Simulation summary

CsAgAu2Se2 [C2/m], neutral Au_Cs, 36-atom cell, from the pure elements
functional: revTPSS
remark: doubtful: it includes the strain energy of another functional's geometry
E_f: 4.26 eV

InScAl2O6 [Cm]
functional: DFT (r2SCAN)
ΔH_f: -2.97 eV per atom

chalcopyrite AgInSe2 [I-42d], W_In, 1 in 8
functional: DFT (PBEsol)
remark: doubtful
net spin magnetisation per cell: 1.074 Bohr magnetons
max. atomic spin moment m_s: 0.588 Bohr magnetons

CrMnPd6 [P4/mmm]
functional: DFT (PBEsol)
D(E) averaged from about 0.4 eV below to about 0.4 eV above E_F: 1.163 states/eV per atom
spin polarization near the Fermi level: 37.84 %
max. atomic spin moment m_s: 3.889 Bohr magnetons

NbMoAlC [P63mc]
functional: DFT (r2SCAN)
unit cell dimension a: 3.067 Å
length of lattice vector c: 13.63 Å

Zr5Pb3S [P63/mcm], P substituting for S, 1 in 4
functional: DFT (r2SCAN)
unit cell dimension a: 8.658 Å
length of lattice vector c: 6.061 Å
⟨d⟩ from the doped site to its 6 NNs: 2.620 Å
volume change per atom: 0.217 %

TiRu3RhAl3 [P4mm], (110) surface, 4.2 Å film
functional: hybrid DFT (HSE06)
work function φ: 4.68 eV

SrIrGe3 [I4mm]
functional: DFT (PBEsol)
cell volume per atom: 19.9 Å3/atom

Ir3RhAl4 [I4/mmm]
functional: DFT (r2SCAN)
unit cell dimension a: 4.228 Å
length of lattice vector c: 11.96 Å
D_calc: 12.23 g/cm³
average nearest-neighbour interatomic distance: 2.586 Å
shortest interatomic contact: 2.583 Å

RaAs3 [C2/m], La_Ra, 1 in 8
functional: r²SCAN+SOC
D(E) averaged from about 0.4 eV below to about 0.4 eV above E_F: 0.201 states/eV per atom

VSnO2 [R-3m]
functional: TM
D(E) averaged from about 0.4 eV below to about 0.4 eV above E_F: 0.496 states/eV per atom
spin polarization near the Fermi level: 78.92 %
max. atomic spin moment m_s: 1.773 Bohr magnetons

Nb3Au2 [I4/mmm], Pt_Au, 1 in 10
functional: DFT (r2SCAN)
unit cell dimension a: 3.395 Å
length of lattice vector c: 15.29 Å
⟨d⟩ from the doped site to its 14 NNs: 3.022 Å
volume change per atom: -0.355 %

AuGeTe4, thin film exposing the (100) face, about 10 Å thick (on the ordered crystal's own axes), with S for the outermost Te
functional: HSEsol+SOC
calculated E_gap: 0.00 eV

Ca4RhAu3 [R-3m], neutral Au vacancy (8-fold site), 32-atom cell
functional: hybrid DFT (HSE06)
D(E) averaged from about 0.4 eV below to about 0.4 eV above E_F: 0.387 states/eV per atom

Ga4Al4Te3Se5 [P3m1]
functional: HSE06+D3(BJ)
calculated maximum gap around the Fermi energy: 1.340 eV
calculated gap between the highest occupied and lowest unoccupied levels: 1.340 eV

Fr4TeO5 [I4], Te-site vanadium, 1 in 4
functional: DD-RSH-CAM
remark: doubtful: the cell's symmetry or starting geometry may have kept it from a lower structure
calculated maximum gap around the Fermi energy: 2.603 eV
calculated gap between the highest occupied and lowest unoccupied levels: 2.603 eV
max. atomic spin moment m_s: 0.335 Bohr magnetons